We ran DFT-PBEsol on an Al(i) center in cubic diamond (C) (charge state +2, 1 unpaired electron) (remark: from a small supercell, whose images affect the defect strongly) and found that its d(Al–C) to the closest C atom is 1.70 Å, its spring constant for stretching between aluminum and the closest carbon atom is 33.0 eV/Å², its 2nd shortest Al-C interatomic distance around Al is 1.73 Å, its k_stretch(Al–C) for the 2nd closest C atom to Al is 30.6 eV/Å², its aluminum–carbon separation for the 3rd to 4th closest neighbouring carbon atoms is 1.79 Å and its radial force constant per pair for the 3rd to 4th shortest Al–C distances is 22.8 eV/Å².